First-principles data

With PBEsol on HSE06 geometries, we obtain for the mean line of the regular Ga atoms inside the GaN in a stack of Al2O3 on GaN(0001) (remark: one small model of the interface; the glass has partly ordered) a SD of the initial-state Ga 2p CLS over atomic sites of 0.05 eV.
With PBEsol on HSE06 geometries, we obtain for the mean line of the regular Ga atoms inside the In0.5Ga0.5As in a stack of Al$_{2}$O$_{3}$/In$_{0.5}$Ga$_{0.5}$As(110) interface (remark: one small model of the interface; the alloy is an ordered stand-in) a SD of the initial-state Ga 2p CLS over atomic sites of 0.04 eV.
With PBEsol on HSE06 geometries, we obtain for the mean line of the regular Ga atoms inside the Al0.25Ga0.75As in a stack of fully strained Al$_{0.25}$Ga$_{0.75}$As on (001) GaAs (remark: one small model of the interface; the alloy is an ordered stand-in) a SD of the initial-state Ga 2p CLS over atomic sites of 0.00 eV.
Calculations on the mean line of the regular Ga atoms inside the GaN in a stack of Al$_{2}$SiO$_{5}$/GaN(0001) interface with PBEsol on HSE06 geometries (remark: one small model of the interface) yield a SD of the initial-state Ga 2p CLS over atomic sites of 0.05 eV.